Calculated properties

Within PBEsol, La4Ce2CoSn2 (Amm2) is found to have an E_f of -0.34 eV/atom.

Sr3PtAl3Sn2 (P-62m) was studied in HSE06, where its electronic DOS in a window of about ±0.4 eV centered on the Fermi energy equals 0.368 states/eV per atom.

Sc4CoNi3 (P4/mmm) was studied in PET-OMat-S (machine-learned potential), where its Hill shear modulus equals 42.61 GPa, its VRH-averaged elastic modulus E equals 112.8 GPa, its C11 equals 153.8 GPa, its C12 equals 80.81 GPa, its C13 equals 84.66 GPa and its C33 equals 153.9 GPa.

An ultrathin sheet of Sc2Sb2Se3Te3 was studied in r2SCAN, where its cell parameter a equals 4.095 Å, its unit-cell parameter b equals 7.091 Å and its vertical distance between the top and bottom atoms equals 6.978 Å.

Within r2SCAN, Rh substituting for Be in BeO (P42/mnm) (1 in 16) is found to have a total spin moment ms of the cell of 3 μB.

Within r²SCAN+rVV10, Al substituting for Zn (next to 4 Ir and 4 Zn) in TaIrZn2 (F-43m) (1 in 16) (remark: doubtful: the moment doesn't fit the electron count, so bands are partly filled on this k-mesh) is found to have a computed energy gap between occupied and unoccupied states of 0.000 eV.

Within r²SCAN+rVV10, a neutral vacancy on the K sublattice (6-fold site) in K4MnBr6 (R-3c) (supercell size: 44 atoms) is found to have a total spin moment ms of the cell of 19 μB and a largest single-site spin moment (m_max) of 4.546 μB.

Within PBEsol, a (001)-oriented surface of Sc3Se (Cmcm) (8.5 Å thick film) is found to have a computed energy band gap of 0.00 eV.